Calculated properties

Calculations on the point defect Ge_Sb in InGaAsSb (R3m) (1 in 7) with r²SCAN yield a N(E) within ~0.4 eV of EF of 0.131 states/eV per atom.
Calculations on BiSbSe3 (R3m) with LDA yield a volume per atom of 26.2 Å³/atom.
With GGA-PBE, we obtain for the CsLiTeO₄(100) surface (I4̄) (12.1 Å film) a CBM depth below vacuum of 3.97 eV.
With PBE+D3(BJ), we obtain for Ge2P2Te (P-3m1) a lowest optical phonon frequency at Γ (imaginary shown as negative) of 33.14 1/cm.
With GGA-PBEsol, we obtain for the (110) surface of BN (F-43m) (7.7 Å film) an ionization energy of 6.59 eV.
With LDA, we obtain for the B₂AsSb(112̄0) surface (R3m) (3.5 Å film) (remark: doubtful: it includes the strain energy of another functional's geometry) a surface energy per unit area of 1.17 J/m2.
Calculations on the (11-20) surface of CaHfO2F2 (R3m) (5.5 Å film) with LDA yield a CBM depth below vacuum of 2.90 eV.
With MS2, we obtain for the rutile GeO₂(001) surface (P4₂/mnm) (5.8 Å film) (remark: doubtful: it includes the strain energy of another functional's geometry) a surface energy per unit area of 1.52 J/m2.
Calculations on Al₆PN₂As₃ (P31m) with GGA-PBE yield a volume per atom of 17.9 Å³/atom.
With HSE06+D3(BJ), we obtain for the Al₂NP(112̄0) surface (R3m) (6.9 Å film) a computed VBM–CBM gap of 2.23 eV.
With r2SCAN+rVV10, we obtain for an atomically thin sheet of CdI2-type HfSe₂ (5 layers) a CBM depth below vacuum of 5.12 eV.
Calculations on a slab cut parallel to the (001) plane of ZrNi (about 8 Å thick, with Pt for the outermost Ni) with LDA yield a WF of 4.08 eV.
With r²SCAN, we obtain for Mg₃NiO₄ (Pm3̄m) (remark: not the ground state; doubtful) a total magnetic moment per atom of 0.25 μB/atom.
Calculations on the ordered Hg₀.₅Zn₀.₅Te(112̄0) surface (R3m) (11.3 Å film) with GGA-PBE yield an average nearest-neighbor distance of 2.700 angstrom, a slab thickness d between the centres of the outermost atoms of 9.786 angstrom and a shortest interatomic distance of 2.627 angstrom.
With GGA-PBE, we obtain for GaAlPSb (P3m1) a lattice parameter a of 4.121 angstrom, a c of 6.822 angstrom, a density ρ of 4.129 g/cm^3, an average nearest-neighbor distance of 2.468 angstrom and a mean P–neighbor distance (4 nearest neighbors) of 2.455 angstrom.
With r²SCAN, we obtain for the (11-20) surface of TaWN2 (P-6m2) (4.4 Å film) a N(E) within ~0.2 eV of EF of 0.732 states/eV per atom.
With optB88-vdW, we obtain for a slab cut parallel to the (101) plane of BaCu₂As₂ (about 8 Å thick (on the ordered crystal's own axes), with P for the outermost As) a N(E) within ~0.2 eV of EF of 0.406 states/eV per atom.
Calculations on the point defect S_N (next to 6 Zr) in Hf₂Zr₂CN₃ (R3m) (1 in 12) with r²SCAN yield a N(E) within ~0.4 eV of EF of 0.249 states/eV per atom.
With LDA, we obtain for an atomically thin sheet of SnSSe (C2/m) (2 layers) a cleavage energy of 0.21 J/m2.
With GGA-PBEsol, we obtain for ordered Ge₂.₅Si₁.₅C (R3m) a lattice parameter a of 3.622 angstrom, a c of 45.56 angstrom, a density ρ of 4.537 g/cm^3, an average nearest-neighbor distance of 2.156 angstrom and a shortest interatomic distance of 1.979 angstrom.
Calculations on the wurtzite CdSe(101̄0) surface (P6₃mc) (3.8 Å film) with PBE+D3(BJ) yield a computed VBM–CBM gap of 1.93 eV. In experiments on bulk CdSe (P63mc), the band gap is 1.7 eV (300 K).
With r²SCAN, we obtain for Na₂LiCu₃Cl₆ (P31m) (remark: doubtful: it includes the strain energy of another functional's geometry) an E_f of -1.25 eV/atom.
Calculations on In₄NPAs₂ (Cm) with GGA-PBE yield a volume per atom of 24.9 Å³/atom.
Calculations on the ordered Cd₀.₅Zn₀.₅Te(112̄0) surface (R3m) (9.0 Å film) with HSE06@PBE yield a CBM depth below vacuum of 3.54 eV.